Task: estimate the PBE0-D3(BJ) result for the gas-phase reaction Ge(SiH3)Cl3 → Ge(SiH3)Cl2 + Cl.
Answer: d(Ge-Cl) to the leaving ligand in the reactant 2.142 Å, summed Wiberg-Mayer bond order to the departing ligand 0.88, relaxed force constant of the bond that breaks 243 N/m, Bader fragment charge of the leaving ligand before dissociation -0.54 e and D<sub>e</sub> (frozen fragment geometries) 383 kJ/mol

Task: estimate the PBE0-D3(BJ) result for the gas-phase reaction GeCl2(NH2)2 → GeCl(NH2)2 + Cl.
Answer: d(Ge-Cl) to the leaving ligand in the reactant 2.148 Å, summed Wiberg-Mayer bond order to the departing ligand 0.83, relaxed force constant of the bond that breaks 240 N/m, Bader fragment charge of the leaving ligand before dissociation -0.57 e and D<sub>e</sub> (frozen fragment geometries) 409 kJ/mol